Computed values

r²SCAN shifted to the HSE06 gap predicts that Th2AmO6 (P-3m1, No. 164) has a refractive index at 589 nm (across c) of 2.17 and a refractive index at 589 nm (along c) of 2.21.

r²SCAN gives NbPtGe (Pnma, No. 62) an elastic constant (C44) of 65.9 GPa, an elastic constant (C55) of 57.6 GPa and an elastic constant (C66) of 57.4 GPa.

r²SCAN predicts that Bi2NpMoO8 (Cmmm, No. 65) has an energy above hull of 178 meV/atom, a cohesive energy of 5.16 eV/atom, a density of 8.12 g/cm³ and a formation energy with spin-orbit coupling of -1.968 eV/atom.

r²SCAN+rVV10 gives Eu2TeBr2 (R-3m) an electron density of states mass of 0.98 m_e, an effective density of conduction states at 300 K of 2.4e+19 per cm³, a distance to the next conduction band of its spin of 1.30 eV, a distance to the conduction bottom of the other spin of 0.45 eV, a hole mass of 6.6 m_e and a hole density of states mass of 6.1 m_e.

r²SCAN predicts that Nb3PSe3 (P63/m, No. 176) has a nearest neighbours (Nb–P) of 2.55 Å and a nearest neighbours (Nb–Se) of 2.58 Å.

r²SCAN shifted to the HSE06 gap gives K2LaAtO6 (Fm-3m, No. 225) a direct absorption at 589 nm of 0.00 per μm and an efficiency of an ideal solar cell 0.5 μm thick by direct absorption of 1.8 %.

r²SCAN predicts that Ti4TaIn (C2/m, No. 12) has a field gradient Vzz (Ta) of 26.5 ×10²¹ V/m², a field gradient's asymmetry (Ta) of 0.36, a quadrupole coupling size (Ta) of 2031 MHz, a highest NQR line (Ta) of 430 MHz, a field gradient Vzz (In) of 4.79 ×10²¹ V/m² and a field gradient's asymmetry (In) of 0.78.

r²SCAN predicts that HfFeAs (P4/nmm) has a net moment of 0.00 μB/atom.

r²SCAN predicts that BaAu2GaSn (I-4m2) has a unscreened plasma energy of free electrons of 5.20 eV, a least unscreened plasma energy over polarisations of 3.53 eV, a lowest plasmon of 11.27 eV, a plasmonic quality −ε1/ε2 at 633 nm of 0.31, a sunlight absorbed by an opaque piece of 36 % and a daylight through a 10 nm film of 27 %.

r²SCAN+U predicts that Na3Co5O10 (Cm, No. 8) has a calculated band gap of 1.68 eV.

r²SCAN+rVV10 predicts that Ba2NiRhBi4 (Amm2, No. 38) has a permittivity at 633 nm (ε1) of -1.4 and a permittivity at 633 nm (ε2) of 15.

r²SCAN predicts that NH4CsBr2 (I41/amd, No. 141) has an electrons per atom (filled shells, Cs 5p) of 6.0, a band centre from the valence band top (filled shells, Cs 5p) of -6.26 eV, an electrons per atom (filled shells, N 2p) of 4.2, a band centre from the valence band top (filled shells, N 2p) of -8.01 eV, an electrons per atom (filled shells, H 1s) of 0.4 and a band centre from the valence band top (filled shells, H 1s) of -8.00 eV.

r²SCAN+rVV10 shifted to the HSE06 gap gives Rb2ZnAsH (P21/m, No. 11) a calculated onset above band gap of 0.16 eV, an onset of direct absorption at 10 per μm of 2.63 eV, a direct absorption at 589 nm of 0.00 per μm and an efficiency of an ideal solar cell 0.5 μm thick by direct absorption of 12.0 %.

r²SCAN gives KBi(NO3)Cl3 (P21/c) a mean Bader charge (K) of 0.89 e, a mean Bader charge (Bi) of 1.84 e, a mean Bader charge (N) of 0.88 e, a mean Bader charge (Cl) of -0.63 e and a mean Bader charge (O) of -0.57 e.

r²SCAN gives Sc6Ru5Pd (Immm, No. 71) a reflectance (450 nm) of 38 %, a reflectance (550 nm) of 43 %, a reflectance (633 nm) of 42 % and a reflectance (650 nm) of 42 %.

r²SCAN gives SrNb3O7N (Cm, No. 8) a bulk over shear modulus of 2.56, a longitudinal sound speed of 6.24 km/s, a transverse sound speed of 3.16 km/s, a mean sound speed of 3.54 km/s, a Debye temperature of 434 K and a minimum lattice thermal conductivity of 1.2 W/(m K).

r²SCAN predicts that La3Ga2Ge3 (Cmcm) has an energy of formation of -0.87 eV/atom.

r²SCAN+U gives RbTl2MoF6 (P21/c, No. 14) a site moments (Mo) of 1.76 μB.

r²SCAN predicts that Mg2GaSi (Amm2, No. 38) has a mean interband ε2 from 800 to 2500 nm of 6.9.

r²SCAN+rVV10 shifted to the HSE06 gap predicts that MgZnTeSe (R3m) has a calculated onset above band gap of 0.07 eV, an onset of direct absorption at 10 per μm of 3.46 eV, a direct absorption at 589 nm of 0.00 per μm and an efficiency of an ideal solar cell 0.5 μm thick by direct absorption of 9.6 %.

r²SCAN+rVV10 predicts that Ce4UO8S2 (R-3m) has a field gradient Vzz (S) of 2.19 ×10²¹ V/m², a field gradient's asymmetry (S) of 0.00, a quadrupole coupling size (S) of 3.67 MHz and a highest NQR line (S) of 1.84 MHz.

r²SCAN+rVV10 predicts that Ca6IrTe2 (P-62m, No. 189) has a volume of 29.3 Å³/atom.

r²SCAN predicts that Cu2FeSiS4 (I-42m, No. 121) has an electron density of states mass of 4.1 m_e, an effective density of conduction states at 300 K of 2.1e+20 per cm³, a distance to the next conduction band of its spin of 0.40 eV, a hole mass of 6.0 m_e, a hole density of states mass of 11 m_e and an effective density of valence states at 300 K of 9.1e+20 per cm³.

r²SCAN+rVV10 gives RbPmMgBr6 (P-31c, No. 163) a distance to the next valence band of 0.00 eV.

r²SCAN predicts that Ru2TiGa (P4/mmm, No. 123) has a states at the Fermi level of 0.60 per eV per atom.

r²SCAN gives Fe2Rh4InGa (P4/mmm, No. 123) a shear modulus of 86.5 GPa, a Young's modulus of 227 GPa, a Poisson ratio of 0.31, a density of 10.4 g/cm³, a hydrostatic bulk modulus of 203 GPa and a universal anisotropy index of 0.65.

r²SCAN gives Ti4NbC3N2 (R-3m, No. 166) a reflectance (450 nm) of 33 %, a reflectance (550 nm) of 29 %, a reflectance (633 nm) of 32 % and a reflectance (650 nm) of 34 %.

r²SCAN predicts that CePu4Co3 (P4/mbm) has an interband ε2 (3 eV) of 20 and an interband ε2 (5 eV) of 8.4.

r²SCAN predicts that Th2SbN2 (I4/mmm) has an elastic constant (C11) of 157 GPa, an elastic constant (C12) of 70.0 GPa, an elastic constant (C13) of 40.2 GPa, an elastic constant (C33) of 101 GPa, an elastic constant (C44) of 20.7 GPa and an elastic constant (C66) of 82.0 GPa.

r²SCAN gives CsBa2PuO6 (P21/c, No. 14) a magnetisation of 0.059 T.

r²SCAN gives KOs2O6 (Fd-3m, No. 227) an interband ε2 (3 eV) of 4.7 and an interband ε2 (5 eV) of 2.7.

r²SCAN+rVV10 predicts that Hf2TaSe6 (C2/m, No. 12) has an energy of formation of -1.30 eV/atom.